DFT results

LDA predicts that a substitutional barium impurity at the strontium site (Ba_Sr) in fluorite-type SrF2 (site fraction 1/8) (remark: doubtful: it includes the strain energy of another functional's geometry) has a substitution energy E_sub of 0.4 eV.
optB88-vdW gives a substitutional silicon impurity at the arsenic site (Si_As) in tetragonal As1 Ba1 Cu2 P1 in I4mm (site fraction 1/5) (remark: doubtful: it includes the strain energy of another functional's geometry) a substitution energy E_sub of 0.5 eV.
SevenNet-0 (machine-learned potential) gives a substitutional lead impurity at the antimony site (Pb_Sb) (site 3 of 3) in monoclinic Bi1 S2 Sb3 Te4 in Cm (site fraction 1/9) (remark: doubtful: it includes the strain energy of another functional's geometry) a substitution energy E_sub of -0.8 eV.
LDA predicts that a substitutional gallium impurity at the germanium site (Ga_Ge) (next to 1 Ge and 3 Si) in trigonal ordered Sn0.125Ge0.25Si0.625 in P3m1 (site fraction 1/8) (remark: doubtful: it includes the strain energy of another functional's geometry) has a substitution energy E_sub of 0.0 eV.